First-principles data

formula; space group; theory; volume [A^3/atom]
monoclinic CsNiS; C2/m; r2SCAN+rVV10; 26.0
tetragonal Pd3ZnIn2; P4/mmm; DFT (r2SCAN); 16.3
Fr4NaCd3F12; Im-3m; DFT (r2SCAN); 18.4
trigonal RbLiTiCl6; P312; r2SCAN+rVV10; 27.9
tetragonal Cs2TaI2Br4; I4/mmm; r2SCAN+rVV10; 37.0
cubic CuTi2Te4; Fd-3m; r2SCAN+rVV10; 25.8
tetragonal Sc3HfCu2; P4mm; DFT (r2SCAN); 19.3
orthorhombic Sr6Au5As; Immm; DFT (r2SCAN); 27.7